{"formula": "Rb6NiSi2O8", "sg": "P-1, No. 2", "xc": "r²SCAN+U", "n-type DOS effective mass [m₀]": 7.9, "effective density of states in the conduction band at 300 K [cm⁻³]": 5.6e+20, "energy difference between the first and second conduction bands [eV]": 0.51, "DOS effective mass m*_DOS (holes) [m₀]": 30, "valence band effective density of states Nv at 300 K [cm⁻³]": 4.1e+21, "splitting of the top two valence bands [eV]": 0.03}
{"formula": "TlYSeS", "sg": "P-6m2, No. 187", "xc": "r²SCAN+rVV10", "n-type DOS effective mass [m₀]": 1.1, "effective density of states in the conduction band at 300 K [cm⁻³]": 2.8e+19, "energy difference between the first and second conduction bands [eV]": 0.21, "hole mass [m₀]": 0.35, "DOS effective mass m*_DOS (holes) [m₀]": 0.38, "valence band effective density of states Nv at 300 K [cm⁻³]": 5.8e+18}